Calculated properties

## β-Ga2O3 in C2/m, potassium dopant on a gallium site, octahedrally coordinated Ga site, q = -2, defect density 1e20 cm⁻³, without phonon-carrier scattering, orientation-averaged
r2SCAN + T-matrix and Boltzmann transport results
remark: this method missed its lab check on dopants that give free carriers; the defect's scattering is probably a little low
LTC at 300 K with the defect modelled solely by changes in interatomic force constants: 13.8 W/m·K

## wurtzite GaN in P63mc, phosphorus at an interstitial site, neutral defect, S = 1/2, directionally averaged
PBEsol (partly with r2SCAN force constants) + T-matrix and Boltzmann transport results
remark: the same calculation in r2SCAN missed its lab check; leaves out scattering by the defect's spin or reorientation; from a small supercell, whose images affect the defect strongly
lattice thermal conductivity κL (300 K, 1e17 defects/cm³): 224 W/m·K
lattice component of the thermal conductivity at 300 K with 1 × 10¹⁸ defects per cm³: 218 W/m·K
κL at 300 K with 1 × 10¹⁹ defects/cm³: 182 W/m·K
lattice heat conductivity for 1 × 10²⁰ defects per cubic centimetre at 300 K: 93.3 W/m·K
κ_lat(300 K) at a defect concentration of 1×10²¹ cm⁻³: 32.3 W/m·K

## GaInZnO4 in R3m, Ga vacancy, ordered approximant, net defect charge -3 e, 1×10²⁶ defects/m³, e-ph scattering omitted
r2SCAN + T-matrix and Boltzmann transport results
remark: this method missed its lab check on dopants that give free carriers; the defect's scattering is probably a little low; the real, disordered material conducts heat much less well; a lower structure may have been missed; this charge state may not be the stable one
lattice thermal conductivity along the c axis at 300 K: 12.7 W/m·K

## bixbyite In2O3 in Ia-3, Mn on In's site, C2-symmetric In site, charge +1, 3 unpaired electrons, no free-carrier scattering, 1e20 defects/cm³
PBEsol (partly with r2SCAN force constants) + T-matrix and Boltzmann transport results
remark: the same calculation in r2SCAN missed its lab check on dopants that give free carriers; leaves out scattering by the defect's spin or reorientation
phonon thermal conductivity at 300 K with the defect's mass mismatch but unchanged force constants: 12.5 W/m·K